Formula & Case & Theory & Remark & ⁹¹Zr isotropic hyperfine coupling constant [MHz] \\
\hline
monoclinic ZrO$_2$ & nearest-neighbor Y$_\text{Zr}$–N$_\text{O}$ pair, charge +3, spin 1/2, on the O site with 3 Zr at a mean 2.09 Å, about C1 symmetry, nucleus: Zr with 6 O at 2.07 to 2.20 Å and 1 N at 2.42 Å, 2.42 Å from the atom with the most spin & r2SCAN on HSE06 geometries & the isotropic part is numerically unsure by about 3 MHz; the isotropic part lacks core polarization; in a test radical the isotropic part was over 25% off the all-electron value & 7.62 \\